Calculated properties

Calculations on the Y_Al–Y_Al complex in α-Al2O3 (charge -1, spin 1/2, about C1 symmetry, nucleus: O with 3 Al at 1.79 to 1.97 Å and 1 Y at 2.11 Å, 3.25 Å from the atom with the most spin) with DFT-HSE06 yield a smallest-magnitude principal value of the ¹⁷O hyperfine tensor of -58.1 MHz, an oxygen-17 hyperfine interaction tensor eigenvalue with the middle absolute value of -58.9 MHz, a principal component of A(¹⁷O) with the largest absolute value of -82.1 MHz and an A_iso^core(¹⁷O) of 4.86 MHz. Calculations on the V_O–F_O complex in tetragonal GeO2 (charge 0, spin 1/2, about C2v symmetry, nucleus: O with 3 Ge at 1.88 to 1.89 Å, 4.37 Å from the atom with the most spin, mean of 4 alike) with DFT-HSE06 yield a smallest-magnitude principal value of the ¹⁷O hyperfine tensor of -6.90 MHz, an oxygen-17 hyperfine interaction tensor eigenvalue with the middle absolute value of -6.94 MHz, a principal component of A(¹⁷O) with the largest absolute value of -9.38 MHz and an A_iso^core(¹⁷O) of 0.46 MHz. With DFT-HSE06, we obtain for the Zr_Hf–Ti_Hf complex in HfO2 (space group Pca2_1) (charge +1, spin 1/2, about C1 symmetry, nucleus: O with 2 Hf at 2.14 to 2.26 Å, 1 Ti at 2.15 Å and 1 O at 2.30 Å, with the most spin) (remark: a lower, rearranged state exists; the electron may be partly the host's own) a smallest-magnitude principal value of the ¹⁷O hyperfine tensor of 39.3 MHz, an oxygen-17 hyperfine interaction tensor eigenvalue with the middle absolute value of 41.7 MHz, a principal component of A(¹⁷O) with the largest absolute value of -254 MHz and an A_iso^core(¹⁷O) of 85.1 MHz. Calculations on Fe_Y in cubic Y2O3 (space group Ia-3) (charge +2, spin 3/2, on the Y site with 6 O at a mean 2.28 Å, about S6 symmetry, nucleus: O with 1 Fe at 1.94 Å and 3 Y at 2.39 to 2.42 Å, 1.94 Å from the atom with the most spin, mean of 6 alike) with DFT-HSE06 yield a smallest-magnitude principal value of the ¹⁷O hyperfine tensor of 9.42 MHz, an oxygen-17 hyperfine interaction tensor eigenvalue with the middle absolute value of -11.2 MHz, a principal component of A(¹⁷O) with the largest absolute value of -12.2 MHz and an A_iso^core(¹⁷O) of -2.33 MHz. With DFT-HSE06, we obtain for Rh_Hf in HfZrO4 (space group Pc) (polar orthorhombic phase, Hf and Zr in alternate (001) planes, charge -2, spin 1/2, about C1 symmetry, nucleus: O with 2 Zr at 2.05 to 2.17 Å and 1 Hf at 2.09 Å, 2.64 Å from the atom with the most spin) a smallest-magnitude principal value of the ¹⁷O hyperfine tensor of -17.0 MHz, an oxygen-17 hyperfine interaction tensor eigenvalue with the middle absolute value of -17.1 MHz, a principal component of A(¹⁷O) with the largest absolute value of -29.9 MHz and an A_iso^core(¹⁷O) of 2.96 MHz. Calculations on the V_O–Cl_O complex in m-ZrO2 (charge +2, spin 1/2, on the O site with 3 Zr at a mean 2.09 Å and the O site with 3 Zr at a mean 2.09 Å, about C1 symmetry, nucleus: O with 4 Zr at 2.09 to 2.27 Å, 2.09 Å from the atom with the most spin) with DFT-HSE06 yield a smallest-magnitude principal value of the ¹⁷O hyperfine tensor of -5.15 MHz, an oxygen-17 hyperfine interaction tensor eigenvalue with the middle absolute value of -5.25 MHz, a principal component of A(¹⁷O) with the largest absolute value of -9.72 MHz and an A_iso^core(¹⁷O) of 0.90 MHz.